Calculated properties

[DFT-LDA] Ge (space group P42/mnm), (101) surface, 9.7 Å film, hydrogen-capped: calculated minimum direct energy gap = 1.636 eV
[DFT-LDA] TiRh2Al8 (space group Immm), neutral rhodium vacancy (V_Rh), 33-atom cell: average DOS within approximately ±0.4 eV of the Fermi level = 0.358 states/eV per atom
[SCAN] SrAu4In (space group F-43m): ΔH_f = -0.50 eV atom⁻¹
[DFT (PBEsol)] Ru2Co3Ni5 (space group P3m1), iridium-on-cobalt substitution (Ir_Co) (site 2 of 3), 8.33% Ir: average DOS within approximately ±0.4 eV of the Fermi level = 1.298 states/eV per atom, spin polarisation near the Fermi level = -35.89 %, total spin moment m_s of the cell = 28.02 Bohr magnetons, maximum site-projected spin moment = 1.778 Bohr magnetons
[r2SCAN meta-GGA] Hg3TeSe2 (space group Cmc21): B_0 = 46 GPa
[rVV10] PtTe (space group R-3m), phosphorus-on-platinum substitution (P_Pt), 1 in 14 (remark: doubtful): substitutional energy = 1.21 eV
[r2SCAN+rVV10] (11-20)-oriented HfCu2 surface (space group P6/mmm), 12.7 Å film: average DOS within approximately ±0.2 eV of the Fermi level = 0.616 states/eV per atom
[HSE06 hybrid DFT] CsCl-type TiRu, iron-on-ruthenium substitution (Fe_Ru), 1 in 16: average DOS within approximately ±0.4 eV of the Fermi level = 0.161 states/eV per atom
[BLYP] Ti6O (space group C2/m), boron-on-oxygen substitution (B_O), 1 in 4 (remark: doubtful: it includes the strain energy of another functional's geometry): substitutional energy = 5.43 eV
[DFT (PBEsol)] CaYTeSe (space group R3m), neutral antisite yttrium on the tellurium sublattice (Y_Te), 28-atom cell: average DOS within approximately ±0.4 eV of the Fermi level = 0.497 states/eV per atom
[HSE06 hybrid DFT] TiIrSi (space group Pnma), neutral Ti vacancy, 24-atom cell (remark: doubtful: the average over energy may be far from the value at the Fermi level itself, and can even change the other way): average DOS within approximately ±0.4 eV of the Fermi level = 0.387 states/eV per atom
[mBEEF] K3ZrTa2O9 (space group P-3m1), neutral tantalum vacancy (V_Ta), 30-atom cell: average DOS within approximately ±0.4 eV of the Fermi level = 0.360 states/eV per atom
[DFT (PBEsol)] BaFe2H6, (10-11) slab, about 9 Å thick (on the ordered crystal's own axes), with Cl for the outermost H: distance from a substituent to the closest unsubstituted atom of the slab = 2.247 angstrom
[r2SCAN meta-GGA] Mn2AuS4 (space group Fd-3m), bismuth-on-gold substitution (Bi_Au), 1 in 4: average DOS within approximately ±0.4 eV of the Fermi level = 0.547 states/eV per atom, spin polarisation near the Fermi level = 30.26 %, total spin moment m_s of the cell = 28.7 Bohr magnetons, maximum site-projected spin moment = 3.524 Bohr magnetons
[HSE06 hybrid DFT] (110)-oriented NbV5W4 surface (space group P4/mmm), 4.3 Å film (remark: doubtful: it includes the strain energy of another functional's geometry): surface energy σ = 3.13 J/m^2
[HSE06 hybrid DFT] InSnI3 (space group C2/m), (001) surface, 11.6 Å film: calculated minimum direct energy gap = 2.265 eV